At the r²SCAN-L level, sulfur-site germanium (site 3 of 3) in Ta$_{2}$PdS$_{6}$ (C2/m) (1-in-18 replacement) shows an average DOS within approximately ±0.4 eV of the Fermi level of 0.231 states/eV per atom.